r²SCAN+rVV10 gives a neutral Te atom on Si's site in clean Si(001)-(2×1) under +3.0% biaxial strain (2.51 nm² cell) a ⟨d(Te–host)⟩, layer 3, under a dimer row of 2.62 Å and a mean bond length of Te to its host neighbors in the ninth layer of 2.68 Å.